First-principles data

DFT-PBEsol run on Ni3N in P-6m2 finished: volumetric mass density = 8.397 g/cm^3, avg. NN distance r_NN = 2.069 angstrom, cell parameter a = 2.601 angstrom, c-axis length = 6.416 angstrom, Ni-site bond distance averaged over the first neighbor shell = 2.343 angstrom [measured: Ni3N (hexagonal, P6322): density 7.66 g/cm³]
HSE06+D3(BJ) run on TiReS2Te2 in P3m1 finished: D(E) averaged from about 0.2 eV below to about 0.2 eV above E_F = 0.561 states/eV per atom, second-order elastic constant C11 = 70.16 GPa, second-order elastic constant C12 = 109.8 GPa, second-order elastic constant C13 = 16.78 GPa, second-order elastic constant C33 = 77.92 GPa, second-order elastic constant C44 = 10.80 GPa
DFT-PBEsol run on Be3ZnS3Se in R3m (remark: without LO-TO splitting) finished: highest phonon wavenumber at q = 0 (without LO–TO splitting) = 615 cm^-1
DFT-r2SCAN run on Zr2VB4 in Immm finished: formation enthalpy = -0.72 eV/atom